DFT (r2SCAN) run on Co4NiZn (No. 38) finished: ρ_calc = 9.01 g cm⁻³, decomposition energy ΔE_d (compound minus competing phases) = 107 meV/atom, cohesive energy of the solid = 4.15 eV/atom, electronic DOS g(E_F) = 0.54 per eV per atom
BEEF-vdW run on Heusler ScNi2Sn (Fm-3m) finished: ρ_calc = 7.50 g cm⁻³, electronic DOS g(E_F) = 0.65 per eV per atom